Task: estimate the HSE06+D3(BJ) result for As4SO3 (P1) (remark: doubtful: it includes the strain energy of another functional's geometry).
Answer: E_f -0.43 eV atom⁻¹

Q: What does vdW-DF2 give for Ba2SiGeO6 (P2_1)?
A: The E_f is -2.87 eV atom⁻¹.

Q: What does r2SCAN give for MnP-type IrSi?
A: The E_f is -0.73 eV atom⁻¹.
Experiment gives it a formation enthalpy of -134 kJ/mol, or -0.694 eV/atom (298 K).

Q: What does BLYP give for AgSbSe2S (Cmc2_1) (remark: doubtful: it includes the strain energy of another functional's geometry)?
A: The E_f is 0.03 eV atom⁻¹.

Task: estimate the LAK result for BeAl2Te4 (I-4) (remark: doubtful: it includes the strain energy of another functional's geometry).
Answer: E_f -0.45 eV atom⁻¹

Task: estimate the LDA result for Zn3Hg3Se4Te2 (Cm) (remark: doubtful: it includes the strain energy of another functional's geometry).
Answer: E_f -0.33 eV atom⁻¹

Task: estimate the RPA@PBEsol result for PdIrSc2 (P4/mmm) (remark: doubtful: it includes the strain energy of another functional's geometry).
Answer: E_f -1.00 eV atom⁻¹

Task: estimate the r2SCAN-L result for YCuP2 (I-4m2).
Answer: E_f -0.86 eV atom⁻¹

Q: What does PBEsol give for Zn4CdS4Se (Imm2)?
A: The E_f is -0.75 eV atom⁻¹.

Q: What does PET-OMat-S (machine-learned potential) give for Zn2NiCoZr2Sc2 (I4mm)?
A: The E_f is -0.36 eV atom⁻¹.

Q: What does PBEsol give for SrB2C2 (P4/mbm)?
A: The E_f is -0.30 eV atom⁻¹.

Q: What does PBEsol+D3(BJ) give for Al3B4N7 (R3m) (remark: doubtful: it includes the strain energy of another functional's geometry)?
A: The E_f is -1.32 eV atom⁻¹.

Task: estimate the PBEsol result for TaHfSi (P4/nmm).
Answer: E_f -0.70 eV atom⁻¹

Q: What does r2SCAN give for monoclinic ZrO2?
A: The E_f is -3.75 eV atom⁻¹.
When it is measured, the formation enthalpy is -1094.3 kJ/mol (monoclinic, 298 K).

Task: estimate the r2SCAN result for FeAlSr2O6 (Fm-3m) (remark: not the ground state).
Answer: E_f -2.61 eV atom⁻¹

Task: estimate the r2SCAN result for AsGa2Al2N5 (R3m).
Answer: E_f -0.59 eV atom⁻¹

Task: estimate the PBEsol result for CdHg4Se3Te2 (Imm2).
Answer: E_f -0.23 eV atom⁻¹

Task: estimate the r2SCAN+SOC result for Ti5NbC3N3 (P4mm).
Answer: E_f -1.43 eV atom⁻¹

Task: estimate the r2SCAN result for CuPt2Mg3 (Cmmm).
Answer: E_f -0.63 eV atom⁻¹

Q: What does SCAN give for Pd2W (I4/mmm) (remark: doubtful: it includes the strain energy of another functional's geometry)?
A: The E_f is 0.11 eV atom⁻¹.

Q: What does RPA@r2SCAN give for PdNiTi2 (P4mm)?
A: The E_f is -0.39 eV atom⁻¹.

Q: What does HSE06 give for Pt2WSe4Te2 (C2/m) (remark: doubtful: it includes the strain energy of another functional's geometry)?
A: The E_f is -0.16 eV atom⁻¹.

Task: estimate the r2SCAN result for BaCd2 (Fd-3m).
Answer: E_f -0.31 eV atom⁻¹

Q: What does PET-OMat-S (machine-learned potential) give for Sn7S2Se2Te3 (R-3m)?
A: The E_f is -0.36 eV atom⁻¹.

Task: estimate the SevenNet-0 (machine-learned potential) result for K3CsH4S4 (R3m).
Answer: E_f -0.79 eV atom⁻¹

Q: What does PBEsol give for Ti2CO (R3m)?
A: The E_f is -1.84 eV atom⁻¹.

Task: estimate the PBEsol result for CsCuS (Cmcm).
Answer: E_f -0.74 eV atom⁻¹

Task: estimate the HSE06 result for VHf2CN2 (Cm) (remark: doubtful: it includes the strain energy of another functional's geometry).
Answer: E_f -0.91 eV atom⁻¹

Q: What does BEEF-vdW give for SnTaSSe3 (P3m1)?
A: The E_f is -0.54 eV atom⁻¹.

Task: estimate the PET-OMat-S+D3(BJ) (machine-learned potential) result for In2Zn2MgSe6 (P1).
Answer: E_f -0.68 eV atom⁻¹

Q: What does r2SCAN give for V2MgO5 (Cmcm)?
A: The E_f is -2.73 eV atom⁻¹.

Q: What does RPA@r2SCAN give for PbSiCSn (P3m1)?
A: The E_f is 0.65 eV atom⁻¹.